At the DFT (r2SCAN) level, Na on Al's site in MgAl2O4 spinel [Fd-3m] shows a distance from the Na atom to its nearest neighbour, O (charge -1) of 2.15 Å and a displacement of the Na atom from the lattice site (charge -1) of 0.03 Å.
At the DFT (r2SCAN) level, the sodium interstitial in beta-gallium(III) oxide shows a distance from the Na atom to its nearest neighbour, O (charge +1) of 1.97 Å.
At the DFT (r2SCAN) level, sodium on the cerium site in ceria (cerium dioxide) [#225] shows a distance from the Na atom to its nearest neighbour, O (charge +1) of 2.21 Å, a displacement of the Na atom from the lattice site (charge +1) of 0.49 Å, a distance from the Na atom to its nearest neighbour, O (charge 0) of 2.25 Å, a displacement of the Na atom from the lattice site (charge 0) of 0.38 Å, a distance from the Na atom to its nearest neighbour, O (charge -3) of 2.49 Å and a displacement of the Na atom from the lattice site (charge -3) of 0.00 Å.
According to hybrid DFT (HSE06), sodium on the aluminum site in YAG garnet (on the 16a site with 6 O neighbours at a mean 1.92 Å) (remark: this charge state isn't settled) has a distance from the Na atom to its nearest neighbour, O (charge +2) of 2.03 Å, a displacement of the Na atom from the lattice site (charge +2) of 0.60 Å, a distance from the Na atom to its nearest neighbour, O (charge 0) of 2.08 Å, a displacement of the Na atom from the lattice site (charge 0) of 0.29 Å, a distance from the Na atom to its nearest neighbour, O (charge -2) of 2.20 Å and a displacement of the Na atom from the lattice site (charge -2) of 0.00 Å.
According to DD-RSH-CAM, sodium on the yttrium site in trigonal yttrium oxyfluoride (remark: this charge state isn't settled) has a distance from the Na atom to its nearest neighbour, O (charge -2) of 2.45 Å and a displacement of the Na atom from the lattice site (charge -2) of 0.07 Å.
At the hybrid DFT (HSE06) level, the sodium interstitial in cuprite copper(I) oxide shows a distance from the Na atom to its nearest neighbour, O (charge +1) of 2.27 Å and a distance from the Na atom to its nearest neighbour, O (charge 0) of 2.23 Å.
According to DD-RSH-CAM, the sodium interstitial in C-type yttria (remark: this charge state isn't settled) has a distance from the Na atom to its nearest neighbour, O (charge +1) of 2.30 Å and a distance from the Na atom to its nearest neighbour, O (charge -1) of 2.30 Å.